Computed values

When Te on Si's site next to a vacancy of Si in diamond cubic Si in Fd-3m (charge -1, spin 1/2, about Cs symmetry, nucleus: Si with 4 Si at 2.36 to 2.39 Å, 4.05 Å from the atom with the most spin, mean of 2 alike) is calculated with HSE06 (remark: the isotropic part lacks core polarization), the ²⁹Si A-tensor principal component of least magnitude is -21.4 MHz, the ²⁹Si hyperfine parameter A2 (principal values ordered by magnitude) is -22.2 MHz and the ²⁹Si HF tensor principal value Aii (largest in magnitude) is -33.8 MHz.